First-principles data

CuAlGe2P4 in I-4 was studied in DFT-r2SCAN, where its magnetic moment equals 0.0 μB/atom.